compound & space group & case & method & remark & Marcus capture barrier (electron capture at charge +1) [eV] & classical capture barrier from the configuration-coordinate curves (hole capture at charge 0) [eV] & Marcus capture barrier (hole capture at charge 0) [eV] \\
\hline
wurtzite gallium mononitride & P63mc & nearest-neighbor H_i–Fe_Ga pair, spin-polarized, total moment 5 μB at charge state +1 and 4 μB at charge state 0, not the lowest-energy structure but a metastable one at charge state 0 & HSE06 & a lower electronic state was found; such barriers missed their lab check, and real ones can be far lower & 0.22 & 0.45 & 0.14 \\